Calculated properties

## SiO2(101) (α-cristobalite, 4.9 single silanols/nm²), reaction O-GaEt2* + N2O → O-GaEt(OEt)* + N2 (oxidant's insertion; following O-H* + GaEt3 → O-GaEt2* + C2H6; the grafted Ga is bonded to one O and one OH of the surface), periodic cell with a 1.63 nm² cross section
r2SCAN+rVV10 results
vacuum-referenced highest occupied level of the reacted slab once any volatile product has desorbed: -6.54 eV
slab LUMO energy relative to vacuum after the reaction step (any gaseous product removed): -1.31 eV
change in outward dipole moment per cell from the pre-reaction to the post-reaction surface (any gaseous product removed): 0.19 e Å